First-principles data

Calculations on an ordered monolayer of the alcohol C10H5F17O (R-OH → RO* + ½ H2, R = 1H,1H,2H,2H-perfluorodecyl) on clean Al(111) (areal density 2.42 nm⁻², 1-molecule supercell) with rev-vdW-DF2 (remark: this kind of calculation missed its lab check; such tilts were far too large) yield a tilt of the tails from the surface normal of 56 degrees. With HSE06 hybrid DFT, we obtain for the zinc–tantalum complex (Zn_Sn–Ta_Sn) in rutile SnO2 [#136] (charge +1, spin 1, about C1 symmetry, nucleus: Ta with 6 O at 1.86 to 2.09 Å, part of the defect, 4.9 Å from the atom with the most spin) (remark: transition-metal guests' couplings missed their lab check; the isotropic part lacks core polarization; in a test radical the isotropic part was over 25% off the all-electron value) an axial ¹⁸¹Ta hyperfine coupling b (A∥ = a + 2b) of -0.07 MHz.